Computed values

Cd3Zn5Se4Te4 (R3m)
functional: PET-OMat-S (machine-learned potential)
V/N: 29 Å3/atom

Mn5Co6Zn (Cmmm)
functional: DFT-PBEsol
formation energy: 0.0 eV per atom

CrSiSe3 (R-3)
functional: rev-vdW-DF2
formation energy: -0.4 eV per atom

Ca2LaInCu2Se6 (Pm)
functional: DFT-r2SCAN
electron effective mass: 0.27 m_0

beta-oxygen (R-3m), external pressure of 1.5 GPa
functional: DFT (LDA)
largest local spin magnetic moment μ_spin: 0.625 μB

Sc5CuSe6S2 (R3m), -1% biaxial strain in the (0001) plane
functional: DFT-PBEsol
calculated Eg^dir: 0.771 eV

Cd3Zn5S6Se2 (P3m1)
functional: M08-HX
calculated Eg^dir: 4.166 eV

H4MnO2F2 (C2/m), with the lattice vectors of H4CuO2F2
functional: HSE12s
net magnetization: 0.6 Bohr magnetons per atom

americium oxybromide (AmOBr), two-dimensional crystal, under an in-plane biaxial strain of +0.75%
functional: LDA+U+SOC
net magnetization: 1.9 Bohr magnetons per atom

Ag4SeF2 (P21/m)
functional: DFT-r2SCAN
ρ: 7.427 g/cm³
average nearest-neighbour interatomic distance: 2.320 angstrom
cell parameter a: 6.104 angstrom
lattice constant b: 5.726 angstrom
unit-cell edge length c: 7.566 angstrom
conventional-cell β: 112.0 °

Nb6CuAsP (P-6), biaxially strained by +2.4% in the (0001) plane
functional: DFT-PBEsol
N(E) within ~0.2 eV of EF: 0.888 states/eV per atom
strain energy Es: 13.70 meV per atom
mean biaxial stress (tension positive): 5.574 GPa

CoPd7 (Fm-3m), on the lattice of CoFe7
functional: DFT-r2SCAN
calculated electronic band gap: 0.0 eV